Si(100)-(2×1):H with one H bonded to each Si of every dimer, gain peak (mostly the antisymmetric C-H stretch of CH2 bonded to C and Si) in the infrared difference spectrum (after less before, reacting groups only, field normal to the surface, 20 cm-1 line width) of the step Si-H* + Si(nPr)(OMe)3 → Si-Si(nPr)(OMe)2* + MeOH, cell area 1.2 nm²; r2SCAN+rVV10 (remark: the product may have lower forms); harmonic wavenumber 3042 cm-1